crystal	symmetry	case	method	calculated lowest direct band-gap energy E_dir [eV]
cubic CsPbCl3	Pm-3m	-	r²SCAN	2.595
monoclinic Cd4SSeTe2	Pm	at 1 GPa	HSE06	1.058
orthorhombic Pd3Nb2S8	Pbam	-2.25% biaxial strain in the (001) plane	r²SCANh	1.462
InGa2ScN4	P-42m	-	PBE	1.734